DFT results

triclinic AlKAs2O7 (P-1, triclinic) by DFT-r2SCAN → highest lattice vibrational frequency 1014 cm^-1, highest LO phonon frequency at Γ 1000 cm^-1, average phonon frequency 416 cm^-1, equivalent Debye temperature for the first phonon frequency moment 799 K, largest phonon band gap 110 cm^-1, energy of zero-point lattice vibrations 77.4 meV/atom
monoclinic InBiSeS2 (P2_1/m, monoclinic) by r2SCAN+rVV10 → highest lattice vibrational frequency 301 cm^-1